DFT results

- elementary step CCHCHCHCHCC* + * → CCCHCHCHCC* + H* on Mo(110): harmonic transition-state theory on RPBE//rev-vdW-DF2 log10 of the forward rate constant in s⁻¹ at 200 °C 4.2, log10 of the forward rate constant in s⁻¹ at 300 °C 5.8, log10 of the forward rate constant in s⁻¹ at 400 °C 6.9, common logarithm of the rate constant of the back reaction in s⁻¹ per site, at 300 °C and unit coverages 3.2
- bond cleavage in CH$_{3}$OH* yielding CH$_{2}$OH* and H* on the (0001) facet of Ru after preadsorption of 1.3 C5H4Et per nm², slab cell with a surface area of 1.59 nm²: harmonic transition-state theory on optB88-vdW//rev-vdW-DF2 (remark: the same calculation in rev-vdW-DF2 missed its lab check on clean surfaces' barriers) log10 of the forward rate constant in s⁻¹ at 200 °C 4.4, log10 of the forward rate constant in s⁻¹ at 300 °C 5.7, log10 of the forward rate constant in s⁻¹ at 400 °C 6.6, common logarithm of the rate constant of the back reaction in s⁻¹ per site, at 300 °C and unit coverages 5.2